Simulation summary

Zr5TaPd2Zn4 (I4/mmm, no. 139) was studied in GGA-PBEsol (remark: doubtful: the cell and its end members may not have kept one structure), where its excess enthalpy over a mechanical mixture of P4/mmm Zr3PdZn2 and P4/mmm Ta3PdZn2 equals 4.789 meV/atom.